reaction SnCl2(NH3)⁺(g) → SnCl(NH3)(g) + Cl⁺(g) by ωB97M-V//ωB97X-D3(BJ) (remark: not checked against measurements) → dissociation energy at 0 K 8.40 eV
amorphous oxide of In and Zn in the atomic ratio 1:1, O atom (bonded to 3 In and 1 Zn; to 2 In and 1 Zn without the defect; 3.01 Å from the defect) at an O vacancy holding one H (charge +1; as H on metal; the missing O was bonded to 2 In and 1 Zn; nearest metals In at 2.0 Å, Zn at 2.1 Å, In at 2.2 Å, In at 3.1 Å and Zn at 3.7 Å) by DFT-r2SCAN (remark: such values missed their lab check; a learned potential made the glass) → quadrupole coupling C_Q of ¹⁷O 1.41 MHz, field-gradient asymmetry η 0.35
InGaZnO4 (P2/m), Sn substitutional on In neighboring a vacancy on the In sublattice, Ga and Zn ordered in rows, charge -1, spin 1/2, on the In site with 6 O at a mean 2.19 Å and the In site with 6 O at a mean 2.19 Å, about C1 symmetry, nucleus: In with 6 O at 2.09 to 2.26 Å, 2.23 Å from the atom with the most spin by r²SCAN on HSE06 geometries (remark: the isotropic part lacks core polarization) → isotropic ¹¹⁵In hyperfine coupling a -81.0 MHz, axial ¹¹⁵In hyperfine coupling b (A∥ = a + 2b) -2.42 MHz
oxygen in-diffusion at Rh(110), O areal density 1.6 nm⁻², initial state: most stable surface site, final state: most stable subsurface site no deeper than 2.15 Å by rev-vdW-DF2 + harmonic transition-state theory → log10 of the rate constant in s⁻¹ (200 °C) -26.5, log10 of the rate constant in s⁻¹ (300 °C) -19.7, log10 of the rate constant in s⁻¹ (400 °C) -14.9
reaction Ir(C2H4)2(acac)* + O* → Ir(CH3C(O)CC(CH3)O)(C2H4)2* + OH* on Ir(211), acac: acetylacetonate by rev-vdW-DF2 (remark: this method puts whole depositions too far uphill) → reaction energy (each species adsorbed separately) -1.37 eV
antipolar orthorhombic HfO2 (Pbca) with 6.25 cat.% La, 6.25 cat.% Sc and charge-compensating oxygen vacancies (3.12% of O sites), zero pressure, one Hf28La2Sc2O62 SQS by HSE06 on r²SCAN+rVV10 geometries (remark: not checked against measurements) → energy relative to the polar Pca21 phase -8.2 meV per formula unit
Si–O bond cleavage in Si(OH)3-OSi(OH)3 (a cluster model of SiO2) by F⁻ in aqueous solution, 1 further explicit water, etchant at 1 mol/L, associative path by DLPNO-CCSD(T)/CBS//B3LYP-D4 plus ωB97M-V/SMD solvation (remark: this method missed its lab check; the change with temperature is unreliable; with so few waters the separated reactants lie too high, so the etchant seems too reactive) → log10 of the Eyring rate per bond in s⁻¹ (80 °C, 1 mol/L of etchant) 6.4
gaseous SnHMe, name: hydrido(methyl)tin by ωB97M-V//ωB97X-D3(BJ) → change in the cation's energy on relaxing from the neutral's geometry (the cation is rearranged) -1.20 eV, change in the anion's energy on relaxing from the neutral's geometry -0.04 eV
F-43m SiGe host with boron incorporated at 0.926% of the germanium lattice positions (2.2×10²⁰ cm⁻³), periodically doped ordered alloy, neutral impurities, r2SCAN cell parameters from before doping, excluding SOC by LAK on r²SCAN geometries (remark: not checked against measurements) → band velocity relative to the undoped band's (corrected for the array's band folding, at the Fermi surface) 0.99, spectral weight kept by the unfolded band (at the Fermi surface) 99 %, share of the band on B (at the Fermi surface) 0.6 %, share of the band on the replaced atom before doping (at the Fermi surface) 0.5 %
one Rh adatom on freestanding intact graphene with the in-plane lattice expanded by 6% biaxially, relaxed adsorption geometry by r²SCAN+rVV10 (remark: this method missed its lab check) → distance from the sheet's mid-plane 1.69 Å
B atom in an interstitial site at the Σ9 (221) symmetric tilt grain boundary with tilt axis [1-10] in CsCl-type RuAl, one impurity atom per 0.80 nm² by DFT-r2SCAN (remark: not checked against measurements) → segregation energy from an interstitial site in bulk RuAl (negative if bound) (most stable site) -1.78 eV
the gas-phase dissociative ionization e⁻ + Si(OMe)3(OiPr) → Si(OMe)2(OiPr)⁺ + OCH3 + 2 e⁻ by r²SCAN-D4//ωB97X-D3(BJ) (remark: not checked against measurements) → thermochemical threshold energy at 0 K 10.99 eV
gas-phase reaction SbMe2(SMe) → SbMe2 + SMe by a collision-limit estimate on ωB97M(2)//PBE0-D3(BJ) (remark: not checked against measurements) → log10 of an upper bound on the high-pressure rate constant in s⁻¹ (200 °C) -9.9, log10 of an upper bound on the high-pressure rate constant in s⁻¹ (300 °C) -5.0, log10 of an upper bound on the high-pressure rate constant in s⁻¹ (400 °C) -1.6
CO⁺ + TaF5 + 2e⁻ fragmentation channel of gas-phase TaF5(CO) under electron impact by PBE0-D3(BJ)//ωB97X-D3(BJ) (remark: not checked against measurements) → thermochemical threshold energy at 0 K 14.36 eV
C6H6* → c-[CCHCHCHCHCH]* + H* step on the Mo(110) slab by RPBE//rev-vdW-DF2 → activation barrier from the adsorbed reactant 0.91 eV, energy of the transition state relative to the gas-phase reactant -0.03 eV
reaction 3 Ir(acac)3(g) + 5/2 Si2H6(g) → Ir3Si5(s) + 9/2 CH3CHCH2(g) + 9 CH2CO(g) + 9/2 C2H4(g) + 9/2 CO2(g) + 15/2 H2(g), acac: acetylacetonate by rev-vdW-DF2 (remark: this method missed its lab check, putting depositions too far uphill) → electronic reaction energy 9.09 eV, reaction free energy with each gas at 1 bar (200 °C) -10.97 eV, reaction free energy with each gas at 1 bar (300 °C) -14.71 eV, reaction free energy with each gas at 1 bar (400 °C) -18.41 eV